oxygen vacancy near the a-SiO2/a-InGaZnO4 interface, interface 1, depth 1.6 Å into a-SiO2, CN(Si) = 2, CN(Zn) = 1, Fermi energy at the a-InGaZnO4 VBM, molecular O2 as reference | HSE (remark: one site in one model; not checked against measurements) | formation energy (charge +2): -0.66 eV | formation energy (charge 0): 5.68 eV
an intermediate of the gas-phase ligand exchange MoO2F2 + AlH3 → MoH(O)2F + AlH2F, singlet, with both the old and the new bonds | ωB97X-D3(BJ) | Mo-F distance (bond that the reaction breaks): 2.13 Å | Mo-F Mayer bond order (bond that the reaction breaks): 0.29 | Al-H distance (bond that the reaction breaks): 1.76 Å | Al-H Mayer bond order (bond that the reaction breaks): 0.37 | Mo-H distance (bond that the reaction forms): 1.83 Å | Mo-H Mayer bond order (bond that the reaction forms): 0.55
monoclinic HfO2 in P21/c, Mo at an interstitial site, spin magnetic moments of 1 and 0 μB in charge states +1 and 0, respectively | DD-r²SCAN (remark: the spin is unsure; the host also self-traps holes; such values missed their lab check) | vertical emission energy if radiative (hole capture at charge 0): 4.14 eV | vertical photoionization energy (hole release from charge +1): 5.82 eV
gas-phase dissociative electron attachment e⁻ + MoCp → Mo + Cp⁻ | B2GP-PLYP-D3(BJ)//ωB97X-D3(BJ) (remark: not checked against measurements) | thermochemical threshold energy at 0 K: 0.65 eV
TaI3 adsorbed on N-terminated ε-TaN(10-11) | rev-vdW-DF2 (remark: this method missed its lab check on binding energies; some starts fell apart, so it may be short-lived) | harmonic free energy of adsorption at 10 Pa (200 °C): -5.22 eV | harmonic free energy of adsorption at 10 Pa (300 °C): -4.91 eV | harmonic free energy of adsorption at 10 Pa (400 °C): -4.61 eV
tetragonal (P42/nmc) ZrO2 with Dy on 18.8% of the cation sites and compensating vacancies on 4.69% of the O sites, stress-free, one quasi-random Zr26Dy6O61 cell | r²SCAN+rVV10 (remark: nearer to cubic than to tetragonal) | volume per cation site: 34.11 Å³
Al3V intermetallic in I4/mmm, random substitution of aluminum by vanadium, D022 structure, 6.2 per 100 lattice sites, or 8% of the Al sites, begun with parallel moments | r²SCAN on PBEsol geometries (remark: some moments ended antiparallel, which may not be the lowest order; this functional tends to overestimate metals' moments) | mean size of an atom's magnetic moment: 0.08 μB | largest size of an atom's magnetic moment: 1.46 μB
otherwise H-covered Si(001)-2×1, reaction GeH2(g) → GeH2* (addition to dangling bonds; the Ge atom bridges the two sites) at the two atoms of one dimer (bare Si and bare Si), 2.36 nm² cell | r²SCAN+rVV10 (remark: not checked against measurements) | reaction energy (from the separated reactants to the product): -3.23 eV
dissociation of adsorbed HCl into Cl* and H* on Ru(0001) at a Cl precoverage of 7.9 nm⁻², supercell area of 1.02 nm² | optB88-vdW//rev-vdW-DF2 (remark: not checked against measurements) | reaction energy (each species adsorbed separately): -0.18 eV
NbN in Fm-3m, in shear on (110) along [1-10], other stresses relaxed | r²SCAN (remark: in r2SCAN the structure is unstable, or nearly so, even before it's strained) | distance between the Nb-N neighbours that the load stretches most (at 0% shear strain): 2.206 Å | distance between the Nb-N neighbours that the load stretches most (at 1.4% shear strain): 2.222 Å | distance between the Nb-N neighbours that the load stretches most (at 3.5% shear strain): 2.247 Å | distance between the Nb-N neighbours that the load stretches most (at 7% shear strain): 2.294 Å | distance between the Nb-N neighbours that the load stretches most (at 10.5% shear strain): 2.348 Å | distance between the Nb-N neighbours that the load stretches most (at 14% shear strain): 2.407 Å
gas-phase dissociative ionization e⁻ + GeHMe3 → GeHMe2⁺ + CH3 + 2 e⁻ | ωB97M-V//ωB97X-D3(BJ) (remark: not checked against measurements) | thermochemical threshold energy at 0 K: 10.08 eV
the reaction Mo(HI)(NH)I3* → Mo(NH)I3* + HI* on Mo/N-terminated β-Mo2N(001) | harmonic transition-state theory on RPBE//rev-vdW-DF2 (remark: the program warned about an electronic state; only an estimate, as no saddle converged) | log10 of the forward rate constant in s⁻¹ (200 °C): 12.1 | log10 of the forward rate constant in s⁻¹ (300 °C): 12.1 | log10 of the forward rate constant in s⁻¹ (400 °C): 12.1 | log10 of the backward rate constant in s⁻¹ (300 °C, per site at unit coverages): 9.6
gas-phase dissociative electron attachment e⁻ + GaMeCl2 → GaCl2⁻ + CH3 | r²SCAN-D4//ωB97X-D3(BJ) (remark: not checked against measurements) | thermochemical threshold energy at 0 K: 0.02 eV
the gas-phase dissociation GeFI → GeF + I | ωB97M-V//ωB97X-D3(BJ) (remark: not checked against measurements) | bond dissociation energy at 0 K: 2.77 eV
4H-SiC in P63mc, vacancy of C next to a vacancy of Si, on the quasi-cubic site of C and the quasi-cubic site of Si, net spin 1 μB at charge -1 and 0 μB at charge -2, in a metastable form at charge -2 | HSE (remark: such values missed their lab check) | relaxation energy (charge -1, from the geometry of charge -2): 0.33 eV | Huang Rhys factor (charge -1, from the geometry of charge -2): 4.8 | effective phonon energy (charge -1, along the -1/-2 configuration coordinate): 60 meV | relaxation energy (charge -2, from the geometry of charge -1): 0.36 eV | Huang Rhys factor (charge -2, from the geometry of charge -1): 5.0 | effective phonon energy (charge -2, along the -1/-2 configuration coordinate): 64 meV
[Mn(NH3)3(OH)(H2O)]⁺ dissolved in water, trigonal bipyramidal, sextet | B3LYP-D4/C-PCM with no outer waters | shortest bond length from Mn to ammonia: 2.223 Å | longest bond length from Mn to ammonia: 2.270 Å | bond length from Mn to hydroxide: 2.008 Å | bond length from Mn to water: 2.369 Å
wurtzite AlN in P63mc, Ge on Al's site, in its lowest form at each charge | r²SCAN (remark: not checked against measurements) | transition level above valence band (+1/-1): 4.15 eV | pressure coefficient of the transition level's height above the valence band (+1/-1): 26 meV/GPa | pressure coefficient of the transition level's depth below the conduction band (+1/-1): 16 meV/GPa
gaseous TaEtCl⁻, triplet, anion of: chloro(ethyl)tantalum | r²SCAN-D4//ωB97X-D3(BJ) (remark: the singlet is spin-contaminated, so the true gap is probably about twice this; a ground state's spin is unsure) | electronic energy of the singlet relative to the triplet: -0.21 eV
interstitial Cl in amorphous In-Ga-Zn oxide (In:Ga:Zn = 3:1:1), at a site where it rests at charge -1 as a chloride ion, with Cl bonded to In at 2.62 Å, In at 2.80 Å, Fermi level at the conduction band minimum, against ½Cl2 | DD-PBE0 (remark: a learned potential made the glass; not checked against measurements; one site in one model) | formation energy (charge -1): -0.71 eV
RuAl intermetallic in Pm-3m, H at an interstitial site | r²SCAN (remark: not checked against measurements) | formation energy relative to that of H's most stable site (extreme Ru-rich limit, where a native defect costs no energy): 0.00 eV | formation energy relative to that of H's most stable site (extreme Al-rich limit, where a native defect costs no energy): 0.00 eV | formation energy relative to that of H's most stable site (chemical potentials midway between their two extremes): 0.00 eV
MoS2 monolayer, one impact of a neutral 35 eV Ar atom, incident along the normal, aimed at a point 0.1 Å from the middle of the widest gap between the top atoms, on a line that passes 1.73 Å from S at the top and 1.87 Å from S at the top, slab at 0 K | r²SCAN molecular dynamics (remark: one trajectory, not a mean) | kinetic energy of the atoms that stay (at the run's end, after 349 fs): 12.70 eV | gain in potential energy (at the run's end, after 349 fs): 11.06 eV | energy carried off by the damping that stands for the surrounding solid (at the run's end, after 349 fs): 2.07 eV
alpha-Al2O3 in R-3c, interstitial Co, net spin 1 μB at charge 0 and 0 μB at charge -1 | HISS (remark: one charge is never the lowest (negative U)) | mass-weighted displacement ΔQ between the charge states (0/-1): 6.83 amu^½ Å | largest displacement of an atom between the charge states (0/-1): 0.70 Å
polar dissociation of an isolated ZrCl(OH)3 molecule to Zr(OH)3⁺ and Cl⁻ by electron impact | PBE0-D3(BJ)//ωB97X-D3(BJ) (remark: not checked against measurements) | thermochemical threshold energy at 0 K: 7.90 eV
(101) face of alpha-cristobalite SiO2 carrying 4.9 hydroxyls per square nanometre as single silanols, C atom (in C9H23HfN3; bonded to 3 H and N; C-N 1.45 Å; one of 2 alike) of the adsorbed product of the step O-Hf(NEtMe)3* + H → O-Hf(NEtMe)2(NMeCHMe)* + H2 (earlier: Hf(NEtMe)4 binds at O-H and loses NEtMe as HNEtMe), at a coverage of 0.61/nm² | r²SCAN+rVV10 (remark: the product may have lower forms) | shortest bond length C-H: 1.09 Å | longest bond length C-H: 1.10 Å | height above the adsorbate-free surface's top heavy atom: 3.8 Å
acetylacetone (enol) adsorbed on hydroxylated monoclinic ZrO2(-111), with 4.5 bridging OH per nm², coverage 0.75 per nm², reacted: split into C5H7O2 (on Zr) and H (on O), 1 O-H bond opened | HSE06-D3//r²SCAN+rVV10 (remark: not checked against measurements; other products may be lower) | reactive adsorption energy from the gas (negative if exothermic): -1.81 eV
the gas-phase dissociation Ru(EtCp)Me(CO) → Ru(EtCp)(CO) + CH3 | r²SCAN-D4//ωB97X-D3(BJ) (remark: not checked against measurements) | bond dissociation energy at 0 K: 2.39 eV
two-atom system of uncharged Cr and Br in free space, lowest potential curve found, separated-atom asymptote set to zero | scalar-relativistic r²SCAN (remark: not checked against measurements) | interaction energy (0.25 Å apart): 8857.2 eV | interaction energy (0.3 Å apart): 5798.1 eV | interaction energy (0.35 Å apart): 4004.6 eV | interaction energy (0.4 Å apart): 2721.3 eV | interaction energy (0.45 Å apart): 1904.6 eV | interaction energy (0.5 Å apart): 1378.0 eV
Si dangling bond (back-bonded to two Ge and one O) near the HfO2/SiO2/Si0.75Ge0.25(001) interface with Si0.75Ge0.25 strained to Si, 0.4 Å into the Si0.75Ge0.25 from interface 4, the lower (001) face of Si0.75Ge0.25 against SiO2, total charge 0, reaction: Si• + NH3 → Si-NH2 + H | r²SCAN+rVV10 (remark: one path at one site in one model; the bonds that change differ from those named; the end was held apart, and is no minimum; the released atom ends up bonded, not free; not checked against measurements) | energy of the final state relative to the neutral dangling bond alone and NH3 in the gas: -0.26 eV
electron-impact cracking of CF3COF gas to CF3CO⁺ + F + 2e⁻, parent molecule: trifluoroacetyl fluoride | r²SCAN-D4//ωB97X-D3(BJ) | thermochemical threshold energy at 0 K: 13.79 eV
platinum silicide (PtSi) in Pnma, freestanding 1.19 nm (001) film, 16 atomic planes, Si termination top and bottom, bulk-truncated d12(Si–Pt) = 0.66 Å, 300 K, I ∥ [100] | PBEsol + non-self-consistent spin-orbit coupling on rescaled r²SCAN geometries (remark: not checked against measurements) | ballistic conductance per width: 4.23 G₀/nm | ballistic conductance per cross-sectional area: 0.277 ×10¹⁵ S/m² | ratio to the bulk's ballistic conductance per area: 0.614 | ratio to the bulk's conductivity (at the same constant relaxation time): 0.421
ScAl intermetallic in Pm-3m, H interstitial migration | r²SCAN (remark: not checked against measurements) | migration barrier for diffusion in three dimensions (without zero-point energy): 0.27 eV | migration barrier for diffusion in three dimensions (with zero-point energy): 0.30 eV
TaSi2 in P6222, Ni on Si's site, rich limits set by the pure elements or spontaneous vacancies, ignoring other compounds | optB86b-vdW on r²SCAN geometries (remark: not checked against measurements) | solution energy (Ta-rich, Ni from bulk Ni): -0.31 eV | solution energy (Si-rich, Ni from bulk Ni): 0.37 eV